First-principles data

According to DFT-r2SCAN, Ga2 Ge1 Ta5 (I4/mcm) has an average volume of tantalum atoms by Bader partitioning of 16.4 Å³, an average volume of gallium atoms by Bader partitioning of 15.8 Å³ and an average volume of germanium atoms by Bader partitioning of 18.8 Å³.
At the DFT-r2SCAN level, C1 N1 Ta6 (P-31c) shows an absorptive part of the interband relative permittivity at 0.5 eV of 73, an absorptive part of the interband relative permittivity at 0.75 eV of 42, an absorptive part of the interband relative permittivity at 1 eV of 39, an absorptive part of the interband relative permittivity at 1.25 eV of 29, an absorptive part of the interband relative permittivity at 1.5 eV of 27 and an absorptive part of the interband relative permittivity at 2 eV of 24.